Simulation summary

Mg on Bi's site in rhombohedral Bi2Se3 [R-3m] (in the growth that favours it most, with chemical potentials relative to the elements of -2.88 eV for Mg and -0.99 eV for Bi) was studied in r2SCAN+rVV10 with HSE06 band edges + a hydrogenic model with r2SCAN's band mass (remark: not checked against measurements), where its charge-state 0 formation energy (EF at the VB maximum) equals 0.73 eV.
Within r²SCAN, a Ga vacancy near the interface of pseudomorphic Al0.5Ga0.5N on GaN(0001) (1.0 Å into the GaN from interface 1, the Ga face, (0001), of GaN against Al0.5Ga0.5N, at a site bonded to 4 N) (remark: one site in one model; the defect moves or rebonds away from this site; includes a wider rearrangement of the stack; a broken-symmetry spin state; the same calculation in HSE06 missed its lab check) is found to have a U_eff (q = +2) of -0.51 eV.
Within r²SCAN, an additional Fe atom in F-doped silica glass (SiOF) with 7% F (charge state q = -1, electron chemical potential at midgap, average over the cells' most stable sites) (remark: not checked against measurements; the glass is a bond-switching model) is found to have a dissolution energy relative to bulk Fe of 5.49 eV and an E_sol (ref. free Fe atom) of 0.87 eV.
Al on the Ni sublattice at the coincidence-matched interface of Si-terminated NiSi2(111) and Ti-terminated TiN(111) (interfacial solute density of one atom per 0.88 nm², 7:12 surface cells in coincidence at 10.9°, TiN side strained by -2.8% and -2.8%) was studied in r²SCAN (remark: not checked against measurements; an idealized interface, with no sites tried inside the TiN), where its impurity segregation energy at the most favourable site with respect to a substitutional lattice site in bulk NiSi2 (negative = exothermic) equals -1.07 eV.
S on C's site next to Ti on Si's site in 4H-SiC [P63mc] (in its lowest form at each charge) was studied in HSE (remark: not checked against measurements), where its V_rel (q = 0) equals 15.4 Å3, its biaxial strain coefficient of the formation energy, (001) plane, tensile strain positive, charge state q = 0 equals -497 meV/% and its dE_f/dε (uniaxial stress ∥ [100], tensile ε > 0, q = 0) equals -196 meV/%.
the first intermediate in the aqueous cleavage of the Si-N bond of SiF3-NHSi(NH2)3 (a cluster model of silicon nitride) by F⁻ (3 further explicit waters, etchant at 1 mol/L, associative path; at this point: adduct) was studied in ωB97M-V/SMD//B3LYP-D4, where its Si–N(leaving group) Wiberg bond index equals 0.78, its IAO-derived charge of the silicon center equals 1.99 e and its IAO-derived partial atomic charge on the N being displaced equals -1.20 e.
A defect pair of N on the O site and N on the O site (N_O–N_O) in monoclinic HfO2 [P2_1/c] (on O bonded to 3 Hf at 2.08 Å on average and O bonded to 3 Hf at 2.08 Å on average, magnetization 1 μB per cell at charge +3 and 2 μB per cell at charge +2, not the lowest-energy form at charge +3) was studied in r²SCAN (remark: it has rearranged away from the named sites; the spin is unsure; from an extrapolated curve; such barriers missed their lab check, and real ones can be far lower), where its height of the crossing point above the initial-state minimum in the configuration coordinate diagram, electron capture at q = +3 equals 1.09 eV.
Within HSE06 ΔSCF on r2SCAN geometries, a Ga atom (neighbours O at 1.89, 1.93, 2.02 and 2.06 Å; H at 1.60 Å; nearest metal In at 3.05 Å; 1.6 Å from the defect) at an O vacancy holding one H (charge +1; as H on metal; the missing O was bonded to 2 Ga; nearest metals Ga at 1.8 Å, Ga at 2.4 Å, Zn at 2.7 Å, Ga at 2.9 Å and Zn at 3.0 Å) in amorphous In-Ga-Zn-O (In:Ga:Zn = 1:4:1) (remark: not checked against measurements; a learned potential made the glass; without the cell's charged background, about 0.2 eV higher per unit of positive charge) is found to have an EB(Ga 2p) − ⟨EB(Ga 2p, defect-free film)⟩ of -0.04 eV.
HNMe2 adsorbed on AlN(0001), with three F for every four top Al atoms (associative (non-dissociative) adsorption at 1.00 nm⁻²) was studied in r2SCAN+rVV10 (remark: the slab has an unscreened polarization field; a bond of the surface opens), where its shortest N(adsorbate)-Al(surface) bond length equals 2.00 Å, its shortest hydrogen bond donated by the adsorbate's N-H group, H···F distance equals 2.01 Å, its largest C-N bond length change upon adsorption equals 0.050 Å, its largest N-H bond length change upon adsorption equals 0.015 Å and its largest C-H bond length change upon adsorption equals -0.013 Å.
Sn on the Ti site (Sn_Ti) in TiSi2 [Cmcm] (chemical potentials bounded by the elemental phases or spontaneous vacancy formation, competing compounds not considered) was studied in optB86b-vdW on r2SCAN geometries (remark: not checked against measurements), where its solution energy of Sn under Ti-rich conditions, relative to bulk Sn equals 5.96 eV and its solution energy of Sn under Si-rich conditions, relative to bulk Sn equals 4.26 eV.
Within HSE06 on r2SCAN geometries, an O atom (bonded to 2 In and 2 Zn; 3.70 Å from the defect) at an O vacancy holding one H (charge -1; as H on metal; the missing O was bonded to 1 In, 1 Ga and 2 Zn; nearest metals Zn at 1.5 Å, Ga at 1.7 Å, Zn at 2.0 Å, In at 2.6 Å and Ga at 3.5 Å) in amorphous In-Ga-Zn-O (In:Ga:Zn = 1:3:6) (remark: such values missed their lab check; a learned potential made the glass; metals trap two of the electrons, and in HSE06 such forms are almost never as stable as charge +1) is found to have a ¹⁷O quadrupolar coupling constant C_Q of -2.43 MHz.
a tetragonal P4mm PbZr0.5Ti0.5O3(001) ferroelectric capacitor with Al(001) electrodes under short-circuit boundary conditions (16 cation planes thick, ending in (Zr,Ti)O2 below and PbO above, ordered alloy, fcc Al strained to fit the film, abrupt single-domain model, polarized away from the top interface, planes counted from the interface that the polarization points away from) was studied in r2SCAN+rVV10 (remark: not checked against measurements), where its layer-projected DOS at the Fermi energy, cation layer 7 equals 5.6e-07 per eV per cation, its layer-projected DOS at the Fermi energy, cation layer 8 equals 4.1e-07 per eV per cation, its layer-projected DOS at the Fermi energy, cation layer 9 equals 1.6e-07 per eV per cation, its layer-projected DOS at the Fermi energy, cation layer 10 equals 3.4e-06 per eV per cation, its layer-projected DOS at the Fermi energy, cation layer 11 equals 4.6e-06 per eV per cation and its layer-projected DOS at the Fermi energy, cation layer 12 equals 6.2e-05 per eV per cation.
Within r2SCAN+rVV10//rev-vdW-DF2, the reaction Al(CH3)3* → Al(CH3)2* + CH3* on Al-terminated RuAl(100) precovered with 1.9 PF3 per nm² (surface cell area 1.07 nm²) (remark: the same calculation in rev-vdW-DF2 missed its lab check on clean surfaces' barriers; an adsorbed state may be short-lived) is found to have an energy barrier for the surface reaction from the adsorbed initial state of 0.87 eV.
CO adsorbed on fluorinated α-Al2O3(0001), with 5.1 terminal F and 5.1 bridging F per nm² (coverage 0.73 per nm², intact) was studied in ωB97M-V//r2SCAN+rVV10 (remark: not checked against measurements), where its ΔE_ads (negative means binding) equals -0.34 eV.
B at the Σ = 5 (310)[001] symmetric tilt grain boundary in bcc W (interstitial segregant, 1.26 atoms/nm² of boundary) was studied in PBEsol + Landauer transport (remark: the same calculation in r2SCAN missed its lab check on pure metals' clean boundaries; may not be converged), where its segregation-induced change in GB specific resistance equals -0.010 fΩ m², its RA product equals 1.02 fΩ m², its 1 − T̄ (T̄ = mean electron transmission probability) equals 49.3 % and its area-normalised Landauer conductance, G/A equals 0.4825 ×10¹⁵ S/m².
Within LAK on r2SCAN geometries, an O atom (bonded to 1 Ga and 3 Zn; 3.36 Å from the defect) at an O vacancy with one H 4.0 Å away (charge -1; as H on metal; the missing O was bonded to 1 Ga and 2 Zn; the metals nearest to the vacant site are Zn at 1.4 Å, Zn at 1.7 Å, Ga at 2.1 Å, Ga at 3.1 Å and Zn at 3.2 Å) in non-crystalline Ga-Zn oxide of metal composition Ga:Zn = 1:2 (remark: such values missed their lab check; a learned potential made the glass; metals trap two of the electrons, and in HSE06 such forms are almost never as stable as charge +1) is found to have a ¹⁷O quadrupolar coupling constant C_Q of -1.53 MHz.